Simulation summary

An O atom (bonded to 1 In and 3 Zn; 3.85 Å from the defect) at interstitial H (charge +1; as a hydroxyl; nearest metals Zn at 2.4 Å, Zn at 2.5 Å, In at 2.7 Å, In at 2.7 Å and Zn at 3.0 Å) in amorphous oxide of In and Zn in the atomic ratio 1:2 was studied in HSE06 on r2SCAN geometries (remark: such values missed their lab check; a learned potential made the glass), where its ¹⁷O QCC (C_Q) equals 2.82 MHz.